{"formula": "AlZnBS4", "sg": "#82", "xc": "r²SCAN", "static k value": 8}
{"formula": "HfO2", "sg": "#137", "case": "at 7.5 GPa", "xc": "r²SCAN", "bulk modulus B0 [GPa]": 245, "experimental value": "HfO2 (PbCl2 type, Pnma) at ambient pressure: bulk modulus 340 GPa"}